Simulation summary

Q: What does GGA-PBEsol give for TiPt7Si5Ge3 (Pm, monoclinic)?
A: The density of states within about 0.4 eV of the Fermi level is 0.399 states/eV per atom.

Q: What does GGA-PBEsol give for GeSi7C7Sn (P3m1, trigonal) (+1% uniaxial strain along [0001])?
A: The density of states within about 0.4 eV of the Fermi level is 0.146 states/eV per atom, the energy relative to the unstrained cell is 1.508 meV/atom and the uniaxial stress, positive in tension is 3.990 GPa.